- indium manganese gallium oxide (InMn2GaO6) in R3, Cl_O (3-fold site), 1 in 24: N12 (remark: doubtful: it includes the strain energy of another functional's geometry) substitution energy E_sub 3.26 eV
- CaGe3S4 in Pm: rVV10 lattice parameter a 4.080 Å, b-axis lattice constant 3.890 Å, c-axis lattice parameter 11.32 Å
- Cu2ZnSiS3Se in Ama2: r²SCAN CBM effective mass 0.21 m_0
- Pt4Se3SO16 in Imm2: SevenNet-0 (machine-learned potential) (remark: doubtful: it relaxed to a cell whose proportions differ from the given one's by over 8%) maximum zone-centre vibrational frequency of the computational cell 1006 1/cm, energy relative to the composition-weighted average of PtSeO4 and PtSO4 in their Cmcm forms -0.737 meV/atom
- Pb2CaO2Cl2, Sb_Pb in a sheet, 1 in 10: HSEsol theoretical largest gap near E_F 2.320 eV, theoretical gap between the highest occupied and lowest unoccupied levels 1.601 eV, cell spin magnetic moment 1 μB, largest on-site spin moment 0.133 μB
- Cu11Al intermetallic in P-62m, (10-10) slab, 7.6 Å film: PBEsol surface energy γ 1.94 J/m^2
- strontium lanthanum phosphide (SrLa2P) in Cm, neutral V_P, 36-atom cell, from the pure elements: r²SCAN defect formation enthalpy ΔH_f 4.32 eV
- InSbTe2 in R-3m, (10-10) slab, 7.7 Å film: HISS theoretical lowest direct bandgap 0.644 eV
- Cu3AuIn5Sn3 intermetallic in Cm: r²SCAN average volume per atom 22.0 Å3/atom
- Ag2CoAlF7 in Imma: HSE06 (remark: doubtful: two programs disagree under PBEsol) theoretical gap between the highest occupied and lowest unoccupied levels 3.098 eV
- TiRb2Cl4Br2 in I4/mmm, (100) slab, 10.7 Å film: r²SCAN EA 4.90 eV
- In5Ga3Sb8 in P1, neutral Ga-on-In antisite (site 4 of 5), 32-atom cell: HSE06 theoretical gap between the highest occupied and lowest unoccupied levels 0.170 eV
- LaGa2Al2 intermetallic in I4/mmm, Ba_La, 1 in 9: PET-MAD-S 1.6 (machine-learned potential) substitution energy E_sub 0.66 eV
- zircon-type lutetium vanadate, Te_V, 1 in 8: r²SCAN substitution energy E_sub 7.68 eV
- zinc vanadium oxide (Zn2VO4) in Imma, In_Zn (6-fold site), 1 in 8: PBEsol N(E) within ~0.4 eV of E_F 0.377 states/eV per atom, spin polarization around the Fermi energy 84.86 %, cell spin magnetic moment 4.982 μB, largest on-site spin moment 1.002 μB
- InZnNO in Pmc21: HSE06 theoretical lowest direct bandgap 1.117 eV